Simulation summary

With r2SCAN, we obtain for rhombohedral Y₄Zn₂GaAl (R3̄m) a shear modulus of 43.8 GPa, a Young's modulus of 108 GPa, a Poisson ratio of 0.24, a density of 5.29 g/cm³, a hydrostatic bulk modulus of 68.1 GPa and a universal anisotropy index of 0.81.